Computed values

Formula & Space group & Case & Method & Remark & Result & expt. \\
\hline
InGa2AlAs2P2 & P2 & - & DFT-PBEsol & - & volume 22.7 Å³ per atom & - \\
Al2As2InN & P3m1 & +1.5% isotropic strain within the (0001) plane & SCAN0 & - & calculated minimum vertical band gap 1.010 eV; elastic strain energy 4.792 meV/atom; average of the two in-plane principal stresses (tension taken as positive) 2.807 GPa & - \\
CoMn4Ni3 & Im-3m & - & PBEsol+DMFT & - & long-time d-shell moment in the paramagnet (maximum over sites) 3.573 Bohr magnetons; largest instantaneous d-electron local moment 3.720 Bohr magnetons & - \\
Cd2MgS3 & P3m1 & +3.6% isotropic strain within the (0001) plane & PET-OMAD-S (machine-learned potential) & - & volume 24.9 Å³ per atom & - \\
GaPPt5 & P4/mmm & - & DFT-r2SCAN & - & unit cell dimension a 3.913 Å; unit-cell edge length c 6.888 Å; crystal density 16.94 g/cm^3; average nearest-neighbour interatomic distance 2.528 Å; minimum distance from Pt to its nearest neighbors 2.432 Å; longest Pt–X distance (X = first-shell neighbor) 2.797 Å & a = 3.897, c = 6.651 Å (tetragonal) \\
As2GaIn & R-3m & - & DFT-PBEsol & without LO-TO splitting & ω_max(Γ) 148 cm⁻¹ & - \\
AcO6ScTe & P312 & [0001] axis strained uniaxially by -2% & PBEsol+D3(BJ) & without LO-TO splitting & ω_max(Γ) 691 cm⁻¹ & - \\
HfSn2S3Se3 & R3 & - & rVV10 & - & calculated minimum vertical band gap 0.653 eV & - \\
HfInMoN & P-3m1 & - & r2SCAN+D3(BJ)-ATM & - & formation energy per atom -0.62 eV atom⁻¹ & - \\
ClN2Sr2 & C2/c & - & DFT-r2SCAN & without LO-TO splitting & ω_max(Γ) 1265 cm⁻¹ & - \\
CdSbSe3 & R-3 & - & DFT (LDA) & without LO-TO splitting & ω_max(Γ) 244 cm⁻¹ & - \\
orthorhombic Mo2O8Zr & - & +0.8% isotropic strain within the (001) plane & DFT-PBEsol & - & lowest ω_opt(Γ) (< 0 if imaginary) 32.99 cm⁻¹; ε∞ (isotropic average) 3.726; static refractive index n(0) averaged over directions 1.930 & - \\